Calculated properties

We ran hybrid DFT (HSE06) on a La-on-Al substitution next to a vacancy on the O sublattice in α-alumina (lowest-energy configuration for each charge state) (remark: the supercell may bias an open shell's anisotropy; not checked against measurements) and found that its change in formation energy per unit tensile biaxial strain in the (001) plane for charge state +1 with the Fermi level at the valence band maximum is -366 meV/%, its rate of change of the formation energy with uniaxial-stress tensile strain along [100], q = +1, Fermi energy at the valence band edge, lowest value over orientations is -155 meV/% and its max. dE_f/dε over orientations (uniaxial stress ∥ [100], tensile ε > 0, q = +1, EF = E_VBM) is -91 meV/%.
We ran rev-vdW-DF2 on CpH on the Al/Ru-terminated RuAl(110) surface (remark: this method missed its lab check on binding energies) and found that its harmonic Gibbs free energy of adsorption at 10 Pa and 200 °C is -0.72 eV, its harmonic Gibbs free energy of adsorption at 10 Pa and 300 °C is -0.44 eV and its harmonic Gibbs free energy of adsorption at 10 Pa and 400 °C is -0.17 eV.
We ran transition-state theory on RPBE//r2SCAN+rVV10 on the etch step (*Ge)Ge(OH)3 + H2O(g) + NH3(g) → *GeH + Ge(OH)4(g) + NH3(g) (H2O breaking the last Ge-Ge back bond, with NH3 as the proton's relay; once the site has reacted with 2 H2O) on H-Ge(111) surface with each top Ge atom singly terminated (1.25 nm² supercell) (remark: r2SCAN+rVV10 missed its lab check on barriers) and found that its log10 of the forward rate constant (s⁻¹) at 25 °C, starting from the adsorbed reactant is -8.4, its log10 of the forward rate constant (s⁻¹) at 250 °C, starting from the adsorbed reactant is 0.1 and its log10 of the forward rate constant (s⁻¹) at 600 °C, starting from the adsorbed reactant is 4.5.
When a Mn-on-Zn substitution in indium gallium zinc oxide (ZnInGaO4) in R3m (ordered approximant, +1 charged defect, 4 unpaired e⁻, excl. free-carrier scattering, directional avg.) is calculated with PBEsol (partly with r2SCAN force constants) + T-matrix and Boltzmann transport (remark: the same calculation in r2SCAN missed its lab check on dopants that give free carriers; the defect's scattering is probably a little low; leaves out scattering by the defect's spin or reorientation; the real, disordered material conducts heat much less well), the phononic thermal conductivity at 300 K with 1 × 10¹⁷ defects per cubic centimeter is 22.7 W m⁻¹ K⁻¹, the 300 K lattice thermal conductivity at a defect density of 1E18 cm-3 is 22.7 W m⁻¹ K⁻¹, the κL at 300 K with 1 × 10¹⁹ defects/cm³ is 22.4 W m⁻¹ K⁻¹, the lattice thermal conductivity at 300 K for a defect concentration of 1 × 10²⁰ cm⁻³ is 20.4 W m⁻¹ K⁻¹ and the phononic thermal conductivity at 300 K with 1 × 10²¹ defects per cubic centimetre is 14.0 W m⁻¹ K⁻¹.
We ran rev-vdW-DF2 on HfH(NH2)Cl adsorbed on the Hf/N termination of HfN(100) and found that its minimum bond length from adsorbed-species hafnium to surface nitrogen is 2.09 angstrom, its shortest bond from adsorbate Hf to surface Hf is 3.04 angstrom, its minimum bond length from adsorbed-species chlorine to surface hafnium is 2.70 angstrom, its minimum bond length from adsorbed-species hydrogen to surface hafnium is 2.00 angstrom, its minimum bond length from adsorbed-species nitrogen to surface hafnium is 2.33 angstrom and its adsorbate Hf–Cl bond length is 2.48 angstrom.
When S on O's site next to Sc on Hf's site in monoclinic HfO2 in P21/c (charge +1, on the O site with 3 Hf at 2.04 to 2.14 Å) is calculated with DFT (r2SCAN) (remark: such values missed their lab check), the initial-state ΔEB(O 1s) w.r.t. perfect crystal (one atom at r = 3.3 Å from defect center, 2nd highest value of 3 site types at this r) is 0.27 eV, the initial-state O 1s core-level binding-energy shift relative to the perfect crystal (single atom 3.3 Å from the defect center, highest value among 3 inequivalent sites at that distance) is 0.40 eV, the initial-state O 1s core-level binding-energy shift relative to the perfect crystal (single atom 3.4 Å from the defect center, lower value of the 2 inequivalent sites at that distance) is 0.12 eV, the initial-state O 1s core-level binding energy shift relative to the pristine crystal for an atom 3.4 Å from the defect center (higher value of 2 inequivalent site types at that distance) is 0.23 eV, the O 1s XPS binding energy shift from the pristine host (initial-state approximation, one atom 3.8 Å away from the defect center) is 0.19 eV and the O 1s XPS binding energy shift from the pristine host (initial-state approximation, one atom 4.5 Å away from the defect center) is 0.41 eV.
We ran hybrid DFT (HSE06) on an O vacancy near the interface in Hf0.5Zr0.5O2/SiO2/Si(001) (3.6 Å into the amorphous Hf0.5Zr0.5O2 from interface 2, the first interface of SiO2 with Hf0.5Zr0.5O2, at a site bonded to 1 Hf + 3 Zr) (remark: one site in one model; one charge is only metastable; the glass itself may hold the carrier; the defect moves or rebonds away from this site; not converged with the cell's size; a lower structure may be missing; this method missed its lab check) and found that its energy of the +2/0 charge transition level above the valence-band maximum of silicon is 1.14 eV, its Ec − E(+2/0), Si is -0.01 eV, its (+2/0) charge transition level above the VBM of amorphous SiO2 is 4.61 eV, its depth of the (+2/0) defect level below the conduction band edge of amorphous SiO2 is 2.86 eV, its (+2/0) charge transition level above the VBM of amorphous Hf0.5Zr0.5O2 is 4.30 eV and its depth of the (+2/0) defect level below the conduction band edge of amorphous Hf0.5Zr0.5O2 is 1.01 eV.
When an O atom (bonded to 1 In and 2 Ga at 1.83 to 2.12 Å) in amorphous phase of In-Ga-Zn-O with 1:3:2 cation stoichiometry (pristine, quenched model 8) is calculated with HSE06 on r2SCAN geometries (remark: such values missed their lab check; a learned potential made the glass), the C_Q(¹⁷O) is 5.17 MHz.
When a freestanding Hf0.5Zr0.5O2 membrane with (111) faces and 3 cation layers, derived from the polar oIII polymorph (Pca2_1) (P along c, Hf and Zr ordered on alternate planes, F substituted for 4 O per 45 Å² on each face, 2 F per O removed) is calculated with one-shot HSE06 on r2SCAN+rVV10 orbitals and geometries (remark: not checked against measurements; it may have no barrier to the lower form; only metastable; the k-mesh can miss a band edge), the bulk-referenced electron affinity (negative polarization face) is 4.92 eV.
When a Si atom (bonded to 4 Si at 2.34 to 2.62 Å; 2.1 Å from the defect's centre; 3.4 Å into the Si0.75Ge0.25 from the interface) at a Ge vacancy (charge -1; spin moment 1 μB; 2.1 Å into the Si0.75Ge0.25 from the interface) in a stack of SiO2 on (001)-oriented Si0.75Ge0.25 strained to match the silicon lattice is calculated with PBEsol ΔSCF on HSE06 geometries (remark: atoms' shifts narrowly missed their lab check; one small model of the interface; the alloy is an ordered stand-in; the frozen core made Si's shifts 12% too large in test molecules), the Si 2p ΔBE (initial-state part, ref. mean BE inside Si0.75Ge0.25 without the defect) is -0.72 eV and the Si 2p core-level shift due to final-state screening, measured from the interior average of the Si0.75Ge0.25 with the defect absent is -0.03 eV.
We ran r2SCAN on r2SCAN+rVV10 geometries on a Sb atom (in C10H28GeO2SbSi2; bonded to 2 Si and Ge) of the adsorbed product of the step O-Ge(OEt)3* + Sb(SiMe3)3 → O-Ge(OEt)2(Sb(SiMe3)2)* + SiMe3(OEt) (earlier: Ge(OEt)4 binds at O-H and loses OEt as EtOH) on α-cristobalite SiO2 (101) with silanol number αOH = 4.9 nm⁻² (single silanols) (coverage = 0.61/nm2) (remark: the product may have lower forms; less sure, as electrons probably drifted into a level that the hole pulls down) and found that its Bader charge on Sb in the core-hole state, including the charge of the hole is -0.45 e and its screening electrons gained by the adsorbate with the core hole (Bader count, which overstates charge transfer) is 0.11.
When HfO2:Si,Ti (6.25 and 6.25 cat%, respectively) in the monoclinic P21/c phase (zero external stress, random alloy modelled by one Hf28Si2Ti2O64 SQS) is calculated with DFT (LDA) (remark: not checked against measurements; a more distorted form of the stress-free monoclinic phase is lower), the shortest pseudocubic lattice parameter is 5.004 angstrom, the intermediate pseudo-cubic cell parameter is 5.065 angstrom and the largest pseudocubic lattice parameter is 5.224 angstrom.
When an adlayer of iPr-amd on Al-terminated NiAl(100) (1.49 nm² cell, iPr-amd: N,N'-diisopropylacetamidinate) is calculated with rev-vdW-DF2 (remark: not checked against measurements), the average formation energy per adsorbate at a coverage of 0.7 nm⁻², relative to gas-phase CH4, NH3 and H2 is 3.96 eV, the average formation energy per adsorbate at a coverage of 1.3 nm⁻², relative to gas-phase CH4, NH3 and H2 is 3.98 eV and the average formation energy per adsorbate at a coverage of 2.0 nm⁻², relative to gas-phase CH4, NH3 and H2 is 4.31 eV.
When an O atom (bonded to 2 In and 1 Zn; to 2 In and 2 Zn without the defect; 3.17 Å from the defect) at an O vacancy (charge +2; the missing O was bonded to 1 In, 1 Ga and 2 Zn; nearest metals Ga at 2.3 Å, Zn at 2.3 Å, Zn at 2.5 Å, In at 2.6 Å and Zn at 3.1 Å) in amorphous phase of In-Ga-Zn-O with 3:2:1 cation stoichiometry is calculated with DFT (r2SCAN) (remark: not checked against measurements; a learned potential made the glass; without the cell's charged background, about 0.2 eV higher per unit of positive charge; with the core hole its sign may differ), the ΔEB(O 1s, initial state) with respect to the pristine-film O average is -0.30 eV and the ΔEB(O 1s, initial state) with respect to the same site in the defect-free cell is -0.17 eV.
We ran r2SCAN+rVV10 on a gain peak (mostly the Si-O stretch of O bonded to Al and Si) in the infrared difference spectrum (after less before, reacting groups only, field normal to the surface, 20 cm-1 line width) of the step O-H* + SiMe3(NMe2) → O-SiMe3* + HNMe2 on AlN(10-10) passivated with one OH group on every outermost Al and one H atom on every outermost N (0.9 nm² supercell) (remark: not checked against measurements; the product may have lower forms) and found that its IR intensity gained per cell (single-line equivalent at equal height) is 240 km/mol.
When a Se-on-As substitution in Al4Sb3As in P-43m (ordered structure, atoms exchanged with the bulk elements) is calculated with hybrid DFT (HSE06) (remark: not checked against measurements), the defect formation energy with EF halfway between the VBM and CBM is -0.10 eV, the stable charge state q at midgap EF is 1 e and the formation energy at the VBM for charge state +1 is -0.81 eV.